Simulation summary

r²SCAN ΔSCF predicts that an O atom (bonded to 1 Mg at 1.91 Å and 2 Hf at 2.00 to 2.04 Å; bonded to the added Mg; 4.2 Å into the amorphous HfO2 from the electrode's outer plane) at Mg on Hf's site (3.1 Å into the amorphous HfO2 from the electrode's outer plane) in a stack of TiN(001)/a-HfO₂/TiN(001) MIM structure with 5.2 added oxygen atoms per nm² (remark: atoms' shifts narrowly missed their lab check; one small model of the interface; the stack has a lower, rebuilt form; the oxide's binding energies are probably too high) has a core-level O 1s binding energy (from the Fermi level, calibrated to one measured line) of 529.15 eV.
HSE06 ΔSCF on r²SCAN+rVV10 geometries gives an O atom (in a molecule with no bond to the surface; bonded to C; accepting 2 H bonds from O) of intact adsorbed acetic acid on low-cristobalite SiO₂ (101) facet terminated by single silanols at 4.9/nm² (coverage 0.61 per nm²) (remark: its lab check passed, but had no case like this) a core-level O 1s binding energy (from the vacuum level of the adsorbate-free surface, calibrated to one measured line) of 538.28 eV and a core-level O 1s binding-energy shift (relative to the substrate's own line) of 0.33 eV.
r²SCAN ΔSCF on r²SCAN+rVV10 geometries gives an O atom (bonded to C, and to Mo of the surface) of intact adsorbed tricarbonyl(1,3-cyclohexadiene)ruthenium on bare Mo(110) surface (coverage 0.89 per nm²) (remark: its lab check passed, but had no case like this) a core-level O 1s binding energy (from the Fermi level, calibrated to one measured line) of 530.70 eV.
PBEsol ΔSCF on r²SCAN+rVV10 geometries predicts that a surface O atom (bonded to H and 2 Al, and to Zr of the adsorbate; donating an H bond to O; 1.3 Å below the adsorbate-free surface's top heavy atom) beside intact adsorbed ZrCl4 on a-Al₂O₃ functionalized with OH at 7.2 groups/nm² (coverage 0.90 per nm²) (remark: its lab check passed, but had no case like this; one small patch, and a learned potential made the glass; the surface is metastable, as it has a lower form; a bond of the surface opens) has a core-level O 1s binding energy (from the vacuum level of the adsorbate-free surface, calibrated to one measured line) of 537.27 eV and a core-level O 1s binding-energy shift (relative to the substrate's own line) of 1.22 eV.
PBEsol ΔSCF on r²SCAN+rVV10 geometries gives an O atom (bonded to C, and to Si of the surface) of intact adsorbed HCOOH on bare, unpassivated NiSi(010) (space group No. 62, Pnma setting, b shortest) (coverage 0.89 per nm²) (remark: its lab check passed, but had no case like this; the thin slab distorts; the surface is metastable, as it has a lower form) a core-level O 1s binding energy (from the Fermi level, calibrated to one measured line) of 531.82 eV.
r²SCAN ΔSCF on r²SCAN+rVV10 geometries gives a surface O atom (bonded to 3 Hf; 3.4 Å below the surface's top heavy atom; one of 6 alike) of amorphous HfO2 with 6.7 OH per nm² (remark: its lab check passed, but had no case like this; one small patch, and a learned potential made the glass) a core-level O 1s binding energy (from the vacuum level, calibrated to one measured line) of 534.43 eV, a core-level O 1s binding-energy shift (relative to the substrate's own line) of 0.08 eV, an initial-state part of the O 1s shift (relative to the substrate's own line) of -0.01 eV and a final-state (screening) part of the O 1s shift (relative to the substrate's own line) of 0.09 eV.
PBEsol ΔSCF on r²SCAN+rVV10 geometries gives an O atom (in MoO2; bonded to Mo, and to Ti of the surface; one of 2 alike) of the adsorbed product of the step MoO2Cl* → MoO2* + Cl* (earlier: MoO2Cl2 dissociates at its bond to Cl) on bare TiN(100) (coverage 0.86 per nm²) (remark: its lab check passed, but had no case like this; the product may have lower forms) a core-level O 1s binding energy (from the Fermi level, calibrated to one measured line) of 529.87 eV.
HSE06 ΔSCF on r²SCAN+rVV10 geometries gives a surface O atom (bonded to 3 Ga; 1.5 Å below the surface's top heavy atom) of clean amorphous InGaZnO₄ (remark: its lab check passed, but had no case like this; one small patch, and a learned potential made the glass) a core-level O 1s binding energy (from the vacuum level, calibrated to one measured line) of 537.17 eV and a core-level O 1s binding-energy shift (relative to the substrate's own line) of 1.12 eV.
PBEsol ΔSCF on r²SCAN+rVV10 geometries predicts that an O atom (bonded to C; O-C 1.15 Å; one of 2 alike) of intact adsorbed Co(CO)3(NO) on bare NiAl (110) substrate (coverage 1.08 per nm²) (remark: its lab check passed, but had no case like this) has a core-level O 1s binding energy (from the Fermi level, calibrated to one measured line) of 532.48 eV.
RPBE ΔSCF on r²SCAN+rVV10 geometries gives an O atom (bonded to C and Hf; one of 2 alike) of intact adsorbed Hf(OMe)4 on bare Cu(111) surface (coverage 1.14 per nm²) (remark: its lab check passed, but had no case like this; the hole is probably overscreened in this small cell; a charge-transfer final state, so the main line may lie higher) a core-level O 1s binding energy (from the Fermi level, calibrated to one measured line) of 531.28 eV.
HSE06 ΔSCF on r²SCAN+rVV10 geometries predicts that an O atom (in CO2; bonded to C, and to Si of the surface) of reacted CO2 (turned into C2H3O2 (with CH3 from the slab, on Si)) on (111) face of silicon in which each topmost atom carries one CH₃ (coverage 0.87 per nm²) (remark: other products may be lower) has a core-level O 1s binding energy (from the vacuum level of the adsorbate-free surface, calibrated to one measured line) of 536.59 eV.
HSE06 ΔSCF on r²SCAN+rVV10 geometries predicts that a surface O atom (bonded to 3 Zr, and to Hf of the adsorbate; 0.6 Å below the adsorbate-free surface's top heavy atom) beside reacted Hf(NEtMe)4 (turned into C12H33HfN4 (with H from the slab, on O and Zr)) on hydroxylated monoclinic ZrO₂ (1̄11) facet with 4.5 μ-OH groups per nm² (coverage 0.75 per nm²) (remark: its lab check passed, but had no case like this; other products may be lower) has a core-level O 1s binding energy (from the vacuum level of the adsorbate-free surface, calibrated to one measured line) of 534.46 eV and a core-level O 1s binding-energy shift (relative to the substrate's own line) of -0.17 eV.